ZrCp(NMe2)3 adsorbed on Mo(110), with half a layer of O in threefold hollows (2×1), 0.89 intact molecules per nm² by r2SCAN+rVV10 (remark: at best metastable, as a reacted form is lower in r2SCAN+rVV10) -> surface preparation energy (distortion to the adsorption geometry) 1.13 eV, deformation energy of the adsorbate 3.40 eV, interaction energy between the deformed adsorbate and the deformed surface -6.71 eV, E_c^nl contribution to E_ads -1.54 eV